Computed values

Y4AsP2Se (space group P2/m), -1.5% (001) biaxial strain by PET-OMat-S (machine-learned potential) (remark: without LO-TO splitting) -> ω_max(Γ) 302 cm^-1
Al8P7As (space group P3m1) by DFT-PBEsol -> static relative permittivity 10.8
TiMoRu3Co3 (space group P-4m2) by DFT-PBEsol -> second-order elastic constant C33 381.3 GPa, second-order elastic constant C44 181.9 GPa, Poisson's ratio ν_H in the Hill approximation 0.291, v_L (polycrystal) 6.637 km s⁻¹, v_t (polycrystal) 3.605 km s⁻¹, Debye temperature from elastic constants 516.2 K
MoRh6Al (space group P4/mmm) by DFT-PBEsol -> lowest optical phonon frequency at Γ (imaginary shown as negative) 117.7 cm^-1, phonon resistivity ρ_ph perpendicular to c at T = 300 K 12.73 micro-ohm cm, phonon-limited resistivity along the c axis at 300 K 14.26 micro-ohm cm, electron-phonon coupling constant λ 0.321, 300 K electron mean free path 7.483 nm
Cr2S3Se (space group P3m1), at 6 GPa by DFT-r2SCAN (remark: doubtful: the gap is so narrow that the bands may be crossed or inverted) -> calculated lowest direct bandgap 0.660 eV
LuWN3 (space group R3c) by SevenNet-0 (machine-learned potential) -> volume per atom 12.4 Å³/atom
KLi6AsO6 (space group R-3m) by DFT-PBEsol -> CBM effective mass 0.50 m0
Ti2Ru2C3N (space group Cmmm) by BEEF-vdW -> density of states N(E) averaged over approximately E_F ± 0.2 eV 0.681 states/eV per atom
BaAu2SiTe4 (space group I222) by DFT-PBEsol (remark: without LO-TO splitting) -> ω_max(Γ) 342 cm^-1
TaFeAuAl (space group F-43m) by DFT-HSE06 (remark: not the ground state) -> magnetization M 0.44 Bohr magnetons per atom
Nb2TiCN2 (space group I4/mmm) by PET-OMat-S (machine-learned potential) -> E_f -1.03 eV/atom
HfGe3Zr4N2 (space group Fmmm) by DFT-PBEsol -> E_f -0.44 eV/atom
NbCo4Al (space group F-43m), ε_[001] = -0.75%, uniaxial by DFT-r2SCAN -> calculated band-gap energy 0.00 eV
Ti4N2PSe (space group P-6m2) by TPSS (remark: doubtful: it includes the strain energy of another functional's geometry) -> E_f -1.49 eV/atom
ordered Mg0.2Zn0.8S0.8Te0.2 (space group R3m) by DFT-r2SCAN -> volume per atom 21.9 Å³/atom
Zn5Ag3Al4 (space group Cm) by DFT-PBEsol -> avg. distance from Ag to its 12 NNs 2.810 Å, avg. distance from Zn to its 12 NNs 2.802 Å